DFT results

| Crystal | Space group | System | Method | Result |
|---|---|---|---|---|
| NiIr2 | P-3m1, #164 | lattice fixed to that of RuIr2 | PBEsol+SOC | net magnetic moment 0.15 μB/atom |
| Ca4PI5 | C2/m | - | r2SCAN | bulk modulus 20 GPa |
| CaNi4O8 | R-3m, #166 | under uniaxial strain of -1.5% in the [0001] direction, other dimensions fixed | v2-sregTM | computed band gap 0.00 eV |
| LiCuGa2Se2S2 | C2, #5 | - | PBEsol | bulk modulus 59 GPa |
| CsKCaH4 | I4mm, #107 | - | r2SCAN | elastic constant C13 7.63 GPa; elastic constant C33 29.43 GPa; elastic constant C44 7.84 GPa; Poisson's ratio (Hill average) 0.230; longitudinal speed of sound in a polycrystal 3.701 km/s; transverse speed of sound in a polycrystal 2.192 km/s |
| Rb3AuSeS | R3c, #161 | - | TPSSh | computed band gap 3.08 eV |
| ZrInZn2 | P4/mmm, #123 | - | HSE06 | bulk modulus 97 GPa |
| Ba2ScO3 | Immm, #71 | ε_[001] = +1.5%, uniaxial | r²SCAN+SOC | density of states within about 0.2 eV of the Fermi level 0.121 states/eV per atom; energy relative to the unstrained cell 1.606 meV/atom; uniaxial stress, positive in tension 1.816 GPa |